Simulation summary

Calculations on Hf1 N3 Ti2(110) (I4/mmm) (8.7 Å thick film) with DFT-PBEsol (remark: doubtful: it includes the strain energy of another functional's geometry) yield a specific surface energy of 1.7 J/m².